We ran HSE06 on the (110) surface of YPtGa4 [Cmcm] (4.1 Å film) and found that its workfunction is 4.0 eV.

When As₂In₅P₂Sb [No. 8] is calculated with MACE-MPA-0 (machine-learned potential), the Voigt–Reuss–Hill shear modulus is 21.73 GPa, the polycrystalline Young's modulus (Hill) is 57.52 GPa, the ν_VRH is 0.323, the hardness (Vickers, empirical estimate) is 3.282 GPa, the speed of sound (longitudinal, polycrystalline) is 4.030 km s⁻¹ and the polycrystalline transverse sound velocity is 2.059 km s⁻¹.

When Mn substituting for Y in Y2C3N6 [C2/m] (12.5% Mn) is calculated with r²SCAN, the cell length a is 14.41 Å, the cell length b is 3.725 Å, the lattice constant c is 5.212 Å, the average distance from the dopant site to its 7 nearest neighbors is 2.288 Å and the lattice volume change on a per-atom basis is -1.397 %.

When In3Ag5 [Amm2] is calculated with LDA, the volume per atom is 18 Å^3/atom.

When indium at the gallium position (site 2 of 2) in Ga₃Ti₁₂Zn [No. 123] (substitution level 1/6) is calculated with r²SCAN, the cell length a is 4.030 Å, the lattice constant c is 16.05 Å, the average distance from the dopant site to its 12 nearest neighbors is 2.894 Å and the lattice volume change on a per-atom basis is 1.454 %.

When an AsSbSc₂(110) slab [No. 123] (d_slab = 8.4 Å) is calculated with rMS-RPBEl, the DOS near E_F (about ±0.2 eV) is 0.132 states/eV per atom.

We ran r2SCAN+D3(BJ) on a sheet of Ag2CdP2S6 [C2/c] (1 layer) (remark: doubtful) and found that its reciprocal of the direction-averaged inverse hole effective mass is 0.527 m0.

We ran optPBE-vdW on HfS₃Se₃Sn₂ [No. 146] and found that its theoretical band-gap energy is 0.4 eV.

We ran MACE-MPA-0 (machine-learned potential) on MoRu₂Si₃Zr₃ [No. 38] and found that its volume per atom is 16 Å^3/atom.

When a two-dimensional crystal of O₄Sn₃Zn [No. 38] (2-layer stack) is calculated with BEEF-vdW (remark: doubtful), the IP is 4.5 eV.

We ran HSE12 on AlSc₄Zn₃ [No. 166] and found that its theoretical band-gap energy is 0.0 eV.

When AlCa₂Si [No. 38] is calculated with PET-OMat-S (machine-learned potential), the volume per atom is 26 Å^3/atom.

We ran r²SCAN on AgSe₅Sn₄ [No. 87] and found that its volume per atom is 26 Å^3/atom.

We ran r2SCAN+rVV10 on mercury at the indium position (site 2 of 3) in AlGa₄In₃N₈ [No. 160] (substitution level 1/9) and found that its substitution energy E_sub is 3.4 eV.

When a neutral germanium vacancy defect (site 1 of 5) in Ge₉Sn [No. 119] (30-atom cell, Ge-rich growth conditions) is calculated with r2SCAN-L (remark: doubtful: it includes the strain energy of another functional's geometry), the E_form is 2.5 eV.

When CaCu₂O₄Sr [No. 139] is calculated with PET-OMAD-S (machine-learned potential), the Voigt–Reuss–Hill shear modulus is 67.88 GPa, the polycrystalline Young's modulus (Hill) is 172.9 GPa, the ΔH_mix relative to SrCuO₂ (P4/mmm) and CaCuO₂ (P4/mmm) is 15.69 meV per atom, the ν_VRH is 0.274, the speed of sound (longitudinal, polycrystalline) is 6.353 km s⁻¹ and the polycrystalline transverse sound velocity is 3.545 km s⁻¹.

We ran HSE06 on the (11-20) surface of HfTeH2 [R3m] (8.9 Å film) and found that its theoretical min. direct gap is 1.524 eV.

When the (010) surface of SiGe [Fmmm] (14.3 Å film, hydrogen-capped) is calculated with HSE06, the distance between the slab's top and bottom atomic planes, not counting H is 12.89 Å and the shortest distance between non-H atoms is 2.357 Å.

We ran HISS on an AlFe₃(100) slab [No. 139] (d_slab = 6.0 Å) (remark: doubtful: the run may have ended in a false, metastable or unconverged electronic or spin state) and found that its DOS near E_F (about ±0.2 eV) is 0.173 states/eV per atom and its spin polarisation of the electronic states near the Fermi level is 31.83 %.

When a sheet of ScClI2 [C2/m] (2 layers) is calculated with HSE06+D3, the energy of cleavage is 0.1 J/m^2.

We ran PBEsol on InNZr₂ [No. 166] and found that its volume per atom is 17 Å^3/atom.

When a B₆Y(110) slab [No. 221] (d_slab = 14.4 Å) is calculated with r2SCAN+SOC (remark: doubtful: it includes the strain energy of another functional's geometry), the γ_surf is 2.8 J/m^2.

When vanadium at the platinum position (site 3 of 3) in a sheet of Pt₂S₃Se (substitution level 1/12) is calculated with PBEsol, the net magnetic moment of the simulation cell (spin only) is 1 μB and the maximum spin magnetic moment on a single atom is 1.002 μB.

When silicon at the boron position in calcite-type BO₃Yb (substitution level 1/8) is calculated with HSE06 (remark: doubtful: it includes the strain energy of another functional's geometry), the substitution energy E_sub is 2.3 eV.